First-principles data

GFN1-xTB (tight binding) run on rutile TiO2 (P42/mnm), at 6 GPa finished: me* = 1.07 mₑ [expt.: TiO2 (anatase, I41/amd) at ambient pressure: electron mass 1 m_e (smallest effective mass, slightly oxygen-deficient)]
LDA run on 4H-silicon carbide finished: me* = 0.36 mₑ [expt.: electron mass 0.36 m_e (4H, conductivity)]